DFT results

GaCo$_2$Hf (space group Fm$\bar{3}$m) / r²SCAN+SOC / density of states within about 0.2 eV of the Fermi level: 0.332 states/eV per atom / largest spin moment on one atom: 0.753 μB / largest orbital moment on one atom, in size: 0.020 μB